Q: What does DFT-r2SCAN give for benitoite-type BaSi4O9?
A: The distance to the next valence band is 0.11 eV.

Task: estimate the r2SCAN+rVV10 result for CsBeAs (C2/m, no. 12).
Answer: distance to the next valence band 0.39 eV

Q: What does r2SCAN+rVV10 give for Ca3BiP (Pnma, no. 62)?
A: The distance to the next valence band is 0.00 eV.

Q: What does r2SCAN+rVV10 give for C13H12ClN3O3S (P-1)?
A: The distance to the next valence band is 0.07 eV.

Q: What does r2SCAN+rVV10 give for RbScGeSe3 (P21/m, no. 11)?
A: The distance to the next valence band is 0.51 eV.

Q: What does DFT-r2SCAN give for Fr3Al2H9 (P63/mmc, no. 194)?
A: The distance to the next valence band is 0.00 eV.

Q: What does DFT-r2SCAN give for BaGe2 (P4332, no. 212)?
A: The distance to the next valence band is 0.46 eV.

Q: What does DFT-r2SCAN give for CePN3 (Cmcm, no. 63)?
A: The distance to the next valence band is 0.05 eV.

Task: estimate the DFT-r2SCAN result for Ba3MgSi2O8 (P-3).
Answer: distance to the next valence band 0.00 eV

Task: estimate the r2SCAN+rVV10 result for RbLiPb2Cl6 (R3).
Answer: distance to the next valence band 0.99 eV

Task: estimate the r2SCAN+rVV10 result for Mg2SBr2 (R-3m, no. 166).
Answer: distance to the next valence band 0.00 eV

Task: estimate the DFT-r2SCAN result for LaPN2 (C2/c, no. 15).
Answer: distance to the next valence band 0.20 eV

Q: What does r2SCAN+rVV10 give for Ba3Zr2S7 (I4/mmm, no. 139)?
A: The distance to the next valence band is 0.01 eV.

Q: What does r2SCAN+rVV10 give for C9H14N4NiS4 (P-1, no. 2)?
A: The distance to the next valence band is 0.09 eV.

Task: estimate the r2SCAN+rVV10 result for Tl2CeSb2S6 (C2/m, no. 12).
Answer: distance to the next valence band 0.07 eV

Q: What does r2SCAN+rVV10 give for C16H16 (P-4n2, no. 118)?
A: The distance to the next valence band is 0.00 eV.

Q: What does DFT-r2SCAN give for BiAuOS (P21, no. 4)?
A: The distance to the next valence band is 0.55 eV.

Q: What does r2SCAN+rVV10 give for C7H14N4OS (P-1, no. 2)?
A: The distance to the next valence band is 0.05 eV.

Task: estimate the DFT-r2SCAN result for La3O2F5 (Pnma).
Answer: distance to the next valence band 0.00 eV

Q: What does DFT-r2SCAN give for NaGa(CO3)2 (R-3, no. 148)?
A: The distance to the next valence band is 0.00 eV.

Q: What does DFT-r2SCAN give for K2CrO4 (Pnma)?
A: The distance to the next valence band is 0.00 eV.

Task: estimate the DFT-r2SCAN result for PbS3O10 (Pbcn, no. 60).
Answer: distance to the next valence band 0.00 eV

Task: estimate the r2SCAN+rVV10 result for LiB2N2H11 (P21/c, no. 14).
Answer: distance to the next valence band 0.00 eV

Q: What does r2SCAN+rVV10 give for C9H6O4Zn (P21/c, no. 14)?
A: The distance to the next valence band is 0.00 eV.